Computed values

According to r²SCAN, a (110)-oriented orthorhombic GeTe4Zr surface (space group Cmc21) (7.7 Å slab) has a surface energy of 0.57 J/m2.